ZnWN2 [P63mc]
functional: r2SCAN + SOC
remark: The undoped crystal's own electrons and holes change the coefficient by 10 μV/K or more up to 10¹⁹ per cm³ at 300 K, up to 10²⁰ at 600 K and up to 10²⁰ at 900 K, and the second set's often at heavier doping and lower temperature too. Those values, of which some even have their sign reversed, hang on the overlap, and on giving electrons and holes the same relaxation time. r2SCAN can close a real gap. HSE06 gives these bands a gap of 0.35 eV
intrinsic carrier conc. (T = 300 K): 2.7e+19 cm⁻³
intrinsic carrier conc. (T = 600 K): 5.5e+19 cm⁻³
intrinsic carrier conc. (T = 900 K): 9.6e+19 cm⁻³

BaBiSe2F [P4/nmm]
functional: r2SCAN + SOC
remark: The undoped crystal's own electrons and holes change the coefficient by 10 μV/K or more up to 10¹⁹ per cm³ at 600 K and up to 10²⁰ at 900 K, and the second set's often at heavier doping and lower temperature too. Those values, of which some even have their sign reversed, hang on the gap, and on giving electrons and holes the same relaxation time. r2SCAN usually makes a gap too narrow. HSE06 gives these bands a gap of 0.54 eV
intrinsic carrier conc. (T = 300 K): 1.8e+16 cm⁻³
intrinsic carrier conc. (T = 600 K): 2.7e+18 cm⁻³
intrinsic carrier conc. (T = 900 K): 1.9e+19 cm⁻³

AgCuCdSnSe4 [I-4]
functional: HSE06 + SOC
intrinsic carrier conc. (T = 300 K): 5.1e+13 cm⁻³
intrinsic carrier conc. (T = 600 K): 4.7e+16 cm⁻³
intrinsic carrier conc. (T = 900 K): 6.6e+17 cm⁻³

zinc-blende gallium arsenide
functional: HSE06 + SOC
intrinsic carrier conc. (T = 900 K): 4.8e+15 cm⁻³

SrZnPF [P4/nmm]
functional: HSE06 + SOC
intrinsic carrier conc. (T = 900 K): 2.4e+15 cm⁻³

AgIn2AsTe2 [I-4m2]
functional: HSE06 + SOC
intrinsic carrier conc. (T = 300 K): 1.5e+15 cm⁻³
intrinsic carrier conc. (T = 600 K): 1.6e+17 cm⁻³
intrinsic carrier conc. (T = 900 K): 1.1e+18 cm⁻³

LaYS2F2 [P4mm]
functional: r2SCAN + SOC
intrinsic carrier conc. (T = 900 K): 2.3e+15 cm⁻³

NaCuTe [P4/nmm]
functional: r2SCAN + SOC
intrinsic carrier conc. (T = 600 K): 4.3e+14 cm⁻³
intrinsic carrier conc. (T = 900 K): 3.3e+16 cm⁻³

MgTiN2 [Pnma]
functional: HSE06 + SOC
intrinsic carrier conc. (T = 900 K): 2e+15 cm⁻³

B1 calcium polonide
functional: HSE06 + SOC
intrinsic carrier conc. (T = 600 K): 3.2e+14 cm⁻³
intrinsic carrier conc. (T = 900 K): 3e+16 cm⁻³

Al2BiAs [I-42d]
functional: HSE06 + SOC
intrinsic carrier conc. (T = 600 K): 4e+14 cm⁻³
intrinsic carrier conc. (T = 900 K): 3.9e+16 cm⁻³

tungsten digermanide [I4/mmm]
functional: r2SCAN + SOC
remark: The undoped crystal's own electrons and holes change the coefficient by 10 μV/K or more up to 10²¹ per cm³ at 300 K, up to 10²¹ at 600 K and up to 10²¹ at 900 K, and the second set's often at heavier doping and lower temperature too. Those values, of which some even have their sign reversed, hang on the overlap, and on giving electrons and holes the same relaxation time. HSE06 gives these bands no gap
intrinsic carrier conc. (T = 300 K): 1.1e+21 cm⁻³
intrinsic carrier conc. (T = 600 K): 1.2e+21 cm⁻³
intrinsic carrier conc. (T = 900 K): 1.4e+21 cm⁻³

Ca4Bi2Te [I-42d]
functional: HSE06 + SOC
intrinsic carrier conc. (T = 900 K): 9.5e+16 cm⁻³

LaYCu2O2Te2 [P4mm]
functional: r2SCAN + SOC
intrinsic carrier conc. (T = 900 K): 3.8e+16 cm⁻³

Li2PtH2 [Immm]
functional: r2SCAN + SOC
remark: The undoped crystal's own electrons and holes change the coefficient by 10 μV/K or more up to 10²¹ per cm³ at 300 K, up to 10²¹ at 600 K and up to 10²¹ at 900 K, and the second set's often at heavier doping and lower temperature too. Those values hang on the overlap, and on giving electrons and holes the same relaxation time. r2SCAN can close a real gap. HSE06 gives these bands no gap
intrinsic carrier conc. (T = 300 K): 1.2e+21 cm⁻³
intrinsic carrier conc. (T = 600 K): 1.2e+21 cm⁻³
intrinsic carrier conc. (T = 900 K): 1.3e+21 cm⁻³

SmIrSi3 [I4mm]
functional: r2SCAN + SOC
remark: The undoped crystal's own electrons and holes change the coefficient by 10 μV/K or more up to 10²¹ per cm³ at 300 K, up to 10²¹ at 600 K and up to 10²¹ at 900 K, and the second set's often at heavier doping and lower temperature too. Those values hang on the overlap, and on giving electrons and holes the same relaxation time. In the DFT code and without spin-orbit coupling, HSE06 gives these bands no gap
intrinsic carrier conc. (T = 300 K): 3.3e+21 cm⁻³
intrinsic carrier conc. (T = 600 K): 3.4e+21 cm⁻³
intrinsic carrier conc. (T = 900 K): 3.4e+21 cm⁻³